First-principles data

Zn2PI (P3m1, #156) was studied in DFT (LDA) (remark: without LO-TO splitting), where its ω_max(Γ) equals 365 1/cm.

Within MACE-MPA-0+D3(BJ) (machine-learned potential), LaAlH6 (R-3m) (+0.5% biaxial strain in the (0001) plane) (remark: without LO-TO splitting) is found to have an ω_max(Γ) of 1646 1/cm.

Within DFT-PBE, Al4PAs3 (Pmm2, #25) (remark: without LO-TO splitting) is found to have an ω_max(Γ) of 404 1/cm.

Within PET-MAD-S 1.6 (machine-learned potential), In2FBr (P4/mmm) (remark: without LO-TO splitting) is found to have an ω_max(Γ) of 99 1/cm.